When the 1st intermediate of Si-Ge cleavage by aq. OH⁻ (SiH3-GeH3, cluster model for SiGe) (3 further explicit waters, etchant at 1 mol/L, associative path; at this point: adduct) is calculated with B3LYP-D4/C-PCM, the Si–Ge distance to the leaving group is 2.667 angstrom, the Si–O distance to the incoming group is 1.810 angstrom and the bond angle between the newly attached and departing groups is 177 deg.

We ran PBEsol on HSE06 geometries on a zinc–oxygen divacancy (VZn–VO) in monoclinic indium gallium zinc oxide InGaZnO4 [P2/m] (Ga and Zn ordered in rows, charge +1, spin 1/2, on the O site with 2 Ga and 2 Zn at a mean 1.99 Å, about C1 symmetry, nucleus: Zn with 4 O at 1.96 to 2.03 Å, 4.41 Å from the atom with the most spin) and found that its ⁶⁷Zn quadrupolar coupling constant C_Q is 7.97 MHz and its Voronoi atomic spin population ρ is 0.009 electrons.

We ran r2SCAN+rVV10 on a free-standing rutile (P42/mnm) TiO2(001) slab with 10 cation layers (in-plane lattice relaxed, with areas as cut, bare) (remark: not checked against measurements) and found that its lower principal in-plane strain from the bulk's lattice (positive if tensile) is -0.47 %, its higher principal in-plane strain from the bulk's lattice (positive if tensile) is -0.38 % and its energy gained by relaxing the in-plane lattice is 1.1 meV per cation.

When cation-codoped polar orthorhombic HfO2 containing Si (3.12% of cation sites) and Sn (3.12% of cation sites) (stress-free, one quasi-random Hf30SiSnO64 cell, single domain, axis 1 the long one and 3 along the polarization as counted from fluorite) is calculated with PBEsol (remark: not checked against measurements), the elastic stiffness C44 is 85 GPa, the elastic stiffness C55 is 72 GPa and the elastic stiffness C66 is 114 GPa.

We ran RPBE//rev-vdW-DF2 on the reaction MoH2(EtCp)2* + O* → MoH2(EtCp)* + cyclo[C(CH2CH3)(O)CHCHCHCH]* on Mo(110) (remark: this method puts whole depositions too far uphill) and found that its reaction energy E_rxn, non-interacting separate adsorbates is 0.90 eV.

We ran RPBE ΔSCF on r2SCAN+rVV10 geometries on a C atom (bonded to H and 2 N; C-N 1.32 to 1.34 Å) of intact adsorbed 1,2,4-triazole on Ru(0001), with a full layer of H in fcc hollows (coverage 0.99 per nm²) (remark: its lab check passed, but had no case like this; a charge-transfer final state, so the main line may lie higher) and found that its binding energy of the C 1s photoemission line (zero at the Fermi level, calibrated using one measured line) is 286.28 eV.

We ran r2SCAN + T-matrix and Boltzmann transport on Te on Si's site in diamond cubic Si [Fd-3m] (charge +1, 1 unpaired electron, no free-carrier scattering) (remark: this method missed its lab check on dopants that give free carriers; leaves out scattering by the defect's spin or reorientation; sensitive to a small gap between the defect's levels) and found that its concentration of defects at which the phonon thermal conductivity at 300 K falls by 10% is 2.2e+18 per cm³ and its concentration of defects at which the phonon thermal conductivity at 300 K falls by 50% is 4.6e+19 per cm³.

When SiCl4* dissociation into SiCl3* and Cl* on the Si-terminated C49-TiSi2(021) surface (a < c < b) is calculated with RPBE//rev-vdW-DF2 (remark: not checked against measurements), the reaction energy E_rxn, non-interacting separate adsorbates is -0.62 eV.

We ran r2SCAN on HSE06 geometries on B at an interstitial site (B_i) in zincblende SiGe (an ordered alloy, charge 0, spin 1/2, about Cs symmetry, nucleus: Si with 1 B at 1.95 Å and 3 Ge at 2.38 to 2.45 Å, 3.31 Å from the atom with the most spin) (remark: this charge is never the stable one; the isotropic part lacks core polarization) and found that its Si-29 contact hyperfine constant is -74.7 MHz and its anisotropic ²⁹Si hyperfine constant b (A∥ = a + 2b) is -2.02 MHz.

When a neutral Sb atom on P's site in H-covered InP(001)-2×2 (one H on each dimer, 1.39 nm² cell) is calculated with RPBE//r2SCAN+rVV10 (remark: r2SCAN+rVV10 missed its lab check), the segregation energy from the ninth atomic layer to the top atomic layer (a covered site) (negative if favourable) is -0.05 eV, the segregation energy from the ninth atomic layer to the top atomic layer (a threefold site next to one anion) (negative if favourable) is -0.74 eV, the segregation energy from the ninth atomic layer to the third atomic layer (negative if favourable) is -0.45 eV, the segregation energy from the ninth atomic layer to the fifth atomic layer (negative if favourable) is -0.04 eV and the segregation energy from the ninth atomic layer to the seventh atomic layer (negative if favourable) is -0.08 eV.

When a C atom (in C5H13O2Si; bonded to 3 H and O; one of 2 alike) of the adsorbed product of the step O-H* + Si(nPr)(OMe)3 → O-Si(nPr)(OMe)2* + MeOH on α-cristobalite SiO2(101) with 4.9 single silanols per nm² (coverage 0.61 per nm²) is calculated with PBEsol ΔSCF on r2SCAN+rVV10 geometries (remark: its lab check passed, but had no case like this; the product may have lower forms), the BE(C 1s) relative to E_vac of the surface prior to adsorption (single-line experimental calibration) is 292.18 eV.

When the reaction La-O + H2O → La-OH + H-O of one molecule with one La-O bond in amorphous La2Si2O7 (at one 2.43 Å bond picked as typical, with the attacked La bonded to 8 O, and the leaving O to 1 Si and 2 La at angles of 108° and 157° to the bond) is calculated with r2SCAN on r2SCAN+rVV10 geometries (remark: not checked against measurements; a learned potential made the glass; other bonds change too; the search is unsure in glasses with a metal), the energy of the molecular precursor state relative to the gas-phase molecule plus the empty glass is 0.19 eV.

We ran r2SCAN on layered hexagonal (held flat) Al0.75Sc0.25N with Ga on 33.3% of the cation sites (stress-free, one quasi-random Al20Ga16Sc12N48 cell) and found that its unit-cell parameter a is 3.408 angstrom and its lattice parameter c is 4.399 angstrom.

When a free-standing HfO2 slab (parent phase: tetragonal P42/nmc, orientation: (110), cation layers: 6) (indexed on a 3.6 × 3.6 × 5.2 Å cell, with 2 NH3 taken up on each face per 26 Å² cell) is calculated with LDA on r2SCAN+rVV10 geometries (remark: not checked against measurements; the film left that phase as it relaxed, and what it became depends on the search; the phase may yet survive in DFT; the bare film was held to its symmetry), the ΔE per adsorbed NH3 with respect to the clean film (negative when adsorption is favored) is -1.802 eV.

When the elementary step HCO* + * → CO* + H* on TaSi2(10-12) with Si termination is calculated with harmonic transition-state theory on rev-vdW-DF2 (remark: this method missed its lab check on barriers; the surface itself rearranges), the decadic logarithm of the forward rate coefficient in s⁻¹ at 200 °C is 5.8, the decadic logarithm of the forward rate coefficient in s⁻¹ at 300 °C is 7.2, the decadic logarithm of the forward rate coefficient in s⁻¹ at 400 °C is 8.2 and the log10 of the reverse rate coefficient in s⁻¹ per surface site at 300 °C, for unit coverages of the reacting species is 3.8.

When ZB GaN containing 4.17% lutetium (cation basis) (stress-free, one quasi-random Ga46Lu2N48 cell) is calculated with LDA (remark: not checked against measurements), the unit-cell parameter a is 4.481 angstrom.